Computed values

crystal  symmetry  theory  remark  enthalpy of formation [eV/atom]  lab value
TiSn$_{2}$S$_{4}$Se$_{2}$  P$\bar{3}$m1  PBE+D3(BJ)  -  -0.71  -
ordered LaCl$_{1.5}$I$_{1.5}$  Amm2  MACE-MPA-0+D3(BJ) (machine-learned potential)  -  -2.27  -
anatase HfO2  I41/amd  PBE  -  -3.47  HfO2 (monoclinic, P21/c): formation enthalpy -1144.7 kJ/mol (298 K)
Pb$_{3}$Hg$_{2}$ZnTe$_{6}$  P3m1  PBEsol  -  -0.15  -
PdPtSbI  P3m1  PBEsol  doubtful: it includes the strain energy of another functional's geometry  -0.19  -
Sr$_{2}$TiNbO$_{6}$  I4/m  AM05  -  -3.16  -
Ni4Sb3S5  R3  PBEsol  -  -0.36  -
Mg3Cu3Sb4  P-43m  PET-OMAD-S (machine-learned potential)  -  0.00  -
HfZrTi$_{2}$Si$_{4}$  Pm  AM05  doubtful: it includes the strain energy of another functional's geometry  -0.90  -
Sr$_{2}$OF$_{2}$  Cmmm  r2SCAN  -  -3.48  -
Ta2O5  Pbam  PBE  doubtful: it includes the strain energy of another functional's geometry  -2.74  Ta2O5 (phase not stated): formation enthalpy -489 kcal/mol (298 K)
ordered InAs$_{0.75}$P$_{0.25}$  P$\bar{4}$3m  r2SCAN  -  -0.39  -
BaSrRu$_{2}$O$_{6}$  Fm$\bar{3}$m  MACE-MPA-0 (machine-learned potential)  -  -1.87  -
ScCuMn$_{2}$S$_{4}$  P4/mmm  PET-OMat-S (machine-learned potential)  -  -0.55  -
As$_{3}$SbSe$_{3}$Te$_{3}$  Pm  LDA  -  -0.06  -
TiTaGe2Si2  C2  rSCAN  doubtful: it includes the strain energy of another functional's geometry  -0.37  -
TiNiGe$_{2}$Si$_{2}$  C2  PBEsol  -  -0.19  -
Sn4S2SeTe  Cmmm  PBE  -  -0.34  -
Na2Se3  Cmc21  PBE+D3(BJ)  -  -0.73  -
Sn3Ge3Si4  Imm2  PBE  -  0.12  -
Al$_{6}$P$_{2}$As$_{3}$Sb  P3m1  r2SCAN  -  -0.25  -
MnFe$_{3}$  Pm$\bar{3}$m  r²SCAN+rVV10  -  0.13  -
PbSi$_{4}$Ge$_{5}$  R3m  PBE  -  0.13  -
ordered In$_{0.6}$Al$_{0.4}$N  Imm2  PBEsol  -  -0.57  -
Al$_{2}$MoO$_{6}$  P4$_{2}$/mnm  WC  -  -2.55  -
Ag$_{3}$Cu$_{2}$AuSn$_{2}$  R3m  PBE  doubtful: it includes the strain energy of another functional's geometry  0.08  -
HfNbCN  P4/mmm  PBE  -  -1.06  -
PbSn$_{4}$S$_{5}$  I4/mmm  PBE  -  -0.45  -
monoclinic CaC$_{2}$-III  -  LDA  -  0.09  CaC2 (C11, I4/mmm): formation enthalpy -59.8 kJ/mol (298 K)
Au2CoGeO4  Pc  PBE+U  -  -1.07  -
ordered Ge$_{0.5}$Si$_{0.5}$O$_{2}$  Pmma  PBE  -  -2.14  -
B20-type MnGe  -  LDA  doubtful: it includes the strain energy of another functional's geometry  -0.12  -